First-principles data

rev-vdW-DF2 gives HI adsorbed on Ru(0001) with a precoverage of 2.9 CH2CHCH2 nm⁻² (A = 1.02 nm²) (remark: this method missed its lab check on clean surfaces; an adsorbed state may be short-lived) an adsorption energy penalty vs. the clean surface (positive = weaker binding) of -0.01 eV.
RPBE//rev-vdW-DF2 gives Rh(EtCp)(cod) adsorbed on Rh(211) precovered with 7.9 O per nm² (1.78 nm² cell, cod: 1,5-cyclooctadiene) (remark: the same calculation in rev-vdW-DF2 missed its lab check on clean surfaces; an adsorbate's ring lies on the surface, and has nearly left its metal; an adsorbed state may be short-lived; the clean surface was searched harder than the layer; it binds differently on the clean surface) an adsorption energy penalty vs. the clean surface (positive = weaker binding) of -0.11 eV.